Computed values

rhombohedral GaAl4As4Sb (R3m, #160); DFT (PBE); a 4.127 angstrom; cell parameter along the c axis 50.60 angstrom; density 3.999 g/cm³; average distance from each atom to its closest neighbor 2.501 angstrom; closest atom–atom distance 2.482 angstrom
rhombohedral InSbSTe2 (R3m, #160); r2SCAN+D3(BJ); a 4.112 angstrom; cell parameter along the c axis 29.27 angstrom; density 6.090 g/cm³; average distance from each atom to its closest neighbor 2.844 angstrom; average interlayer spacing 9.755 angstrom
fcc magnesium metal, substitutional Sn atom, 1-in-27 replacement; DFT (PBEsol); a 4.489 angstrom; average of the 12 shortest interatomic distances from the doping site 3.161 angstrom; relative change in volume per atom 0.025 %
tetragonal Zr3CN2 (I4/mmm, #139); DFT (r2SCAN); a 3.267 angstrom; cell parameter along the c axis 13.95 angstrom
orthorhombic ZrTi2TaSi8 (Pmm2, #25), Sb incorporated on the Si sublattice (site 4 of 8), with 3.12% antimony; DFT (r2SCAN); a 3.590 angstrom; b 3.619 angstrom; cell parameter along the c axis 14.05 angstrom; average of the 8 shortest interatomic distances from the doping site 2.717 angstrom; relative change in volume per atom 1.659 %
hexagonal iron(II) selenide; DFT (PBE); a 3.827 angstrom; cell parameter along the c axis 5.019 angstrom; density 7.032 g/cm³; average distance from each atom to its closest neighbor 2.525 angstrom; closest atom–atom distance 2.510 angstrom; vs expt.: a = 3.61, c = 5.87 Å (NiAs type), density 6.7 g/cm³ (hexagonal, 298 K)
FeOCl-type hafnium nitride chloride; PBE+D3(BJ); a 3.476 angstrom; b 4.120 angstrom; cell parameter along the c axis 8.020 angstrom; density 6.591 g/cm³; average distance from each atom to its closest neighbor 2.276 angstrom; average interlayer spacing 8.020 angstrom
tetragonal HfZrGe2O8 (I-4, #82); DFT (PBEsol); a 4.856 angstrom; cell parameter along the c axis 10.49 angstrom
half-Heusler MnPtSb; DFT (PBE); a 6.228 angstrom; vs expt.: a = 6.2 Å (C1_b half-Heusler)
TaVN2 (P-6); DFT (PBEsol); a 5.040 angstrom; cell parameter along the c axis 5.633 angstrom
C14 YOs2; DFT (r2SCAN); a 5.267 angstrom; cell parameter along the c axis 8.930 angstrom; vs expt.: a = 5.307, c = 8.786 Å (MgZn2 type (C14))
orthorhombic ScInN2 (Pmmn, #59); DFT (r2SCAN); a 3.260 angstrom; b 4.597 angstrom; cell parameter along the c axis 6.448 angstrom
trigonal MgZn5S4Te2 (P3m1, #156), N incorporated on the S sublattice (site 1 of 4), with 8.33% nitrogen; DFT (PBEsol); a 3.898 angstrom; cell parameter along the c axis 19.95 angstrom; average of the 4 shortest interatomic distances from the doping site 1.967 angstrom; relative change in volume per atom -3.075 %
cubic Zn3CdSe4 (P-43m, #215); DFT (PBE); a 5.853 angstrom; density 5.171 g/cm³; average distance from each atom to its closest neighbor 2.518 angstrom; Zn–neighbour distance averaged over the 4 closest atoms 2.499 angstrom
MnPS3 (manganese phosphorus trisulfide), two-dimensional (2D) nanosheet; DFT (PBEsol) (remark: not the ground state; doubtful); a 5.967 angstrom
monoclinic Co3Pt5GeSi7 (Pm, #6), Al incorporated on the Si sublattice (site 5 of 7), with 7.14% aluminum; DFT (r2SCAN); a 7.988 angstrom; b 3.514 angstrom; cell parameter along the c axis 8.007 angstrom; average of the 8 shortest interatomic distances from the doping site 2.577 angstrom; relative change in volume per atom 0.509 %
rhombohedral NiO (nickel(II) oxide) (R-3m, #166), Cu incorporated on the Ni sublattice, 1-in-14 replacement; DFT (PBEsol); a 2.924 angstrom; cell parameter along the c axis 7.105 angstrom; average of the 6 shortest interatomic distances from the doping site 2.119 angstrom; relative change in volume per atom 0.290 %
trigonal SbTe (P-3m1, #164), P incorporated on the Te sublattice (site 3 of 3), 1-in-18 replacement; PBE+D3(BJ); a 4.251 angstrom; cell parameter along the c axis 23.40 angstrom; average of the 6 shortest interatomic distances from the doping site 3.008 angstrom; relative change in volume per atom -1.712 %
monoclinic TiSnSe4 (C2/m, #12); PBE+D3(BJ); a 13.33 angstrom; b 3.638 angstrom; cell parameter along the c axis 6.615 angstrom; density 5.740 g/cm³; average distance from each atom to its closest neighbor 2.598 angstrom; cell angle beta (conventional cell) 119.5 deg
Na5InS4 (P21/m); DFT (PBEsol); a 6.700 angstrom; b 8.755 angstrom; cell parameter along the c axis 7.807 angstrom; density 2.597 g/cm³; average distance from each atom to its closest neighbor 2.620 angstrom; cell angle beta (conventional cell) 91.07 deg
SnSe2 (tin(IV) selenide), two-dimensional (2D) nanosheet; DFT (PBEsol); a 3.798 angstrom; thickness d from the bottommost to the topmost atom 3.174 angstrom
Li3MnO2F2 (Cmmm), Cd substituting for Mn, 1 in 4; DFT (PBEsol); a 5.776 angstrom; b 8.621 angstrom; cell parameter along the c axis 2.872 angstrom; average of the 4 shortest interatomic distances from the doping site 2.138 angstrom; relative change in volume per atom 3.410 %
monoclinic Hf5C2N3 (C2/m, #12), B incorporated on the C sublattice, 1-in-6 replacement; DFT (r2SCAN); a 5.623 angstrom; b 3.247 angstrom; cell parameter along the c axis 13.35 angstrom; average of the 6 shortest interatomic distances from the doping site 2.310 angstrom; relative change in volume per atom 0.807 %
HfO2 (Pca21); DFT (PBE); a 5.294 angstrom; b 5.069 angstrom; cell parameter along the c axis 5.101 angstrom; density 10.21 g/cm³; average distance from each atom to its closest neighbor 2.074 angstrom; closest atom–atom distance 2.045 angstrom; vs expt.: HfO2 (tetragonal, P42/nmc): density 10.01 g/cm³ (high-temperature phase)